Computed values

Q: What does DFT (PBEsol) give for MgW [Cmmm] (-1% equibiaxial strain in (010))?
A: The lowest optical phonon at the zone centre (negative if imaginary) is 109.5 cm⁻¹.